First-principles data

- TiZrHfSiO₈ in #82: MACE-MPA-0 (machine-learned potential) mixing energy relative to HfZrTi₂O₈ and HfZrSi₂O₈ in the I4̄ structure 1.689 meV/atom